First-principles data

Compound & Space group & Theory & Magnetic moment [μB/atom] \\
\hline
Mn3Tl2S6 & C2/m, #12 & r2SCAN & 1.00 \\